Al5Sb3Te3 (Cm) by DFT-r2SCAN => net magnetic moment 0.00 μB per atom
Ga5Mo2 (P4/mbm) by r2SCAN, with independent particles => film's extinction coefficient k at 365 nm 2.62, film's refractive index n at 365 nm 3.14